ThFe2Ge2 (I4/mmm): theory against experiment

### Lattice constant a
| source | value | notes |
|---|---|---|
| r2SCAN meta-GGA | 4.114 Å | calculated |
| DFT (PBEsol) | 4.074 Å | calculated |
| expt. | 4.098 Å | ThCr2Si2 type |

### Lattice constant c
| source | value | notes |
|---|---|---|
| r2SCAN meta-GGA | 9.763 Å | calculated |
| DFT (PBEsol) | 9.737 Å | calculated |
| expt. | 10.166 Å | ThCr2Si2 type, powder, X-ray diffraction |
| expt. | 10.222 Å | ThCr2Si2 type |